LiCaAlF6 (P-31c, #163); HSE06@PBE; theoretical minimum direct band gap 9.919 eV [lab value: band gap = 12.65 eV (Li2ZrF6 type)]